Simulation summary

| crystal | space group | method | theoretical VBM–CBM gap [eV] |
|---|---|---|---|
| Hf5Zr5Ga6 | Amm2 | r2SCAN meta-GGA | 0.00 |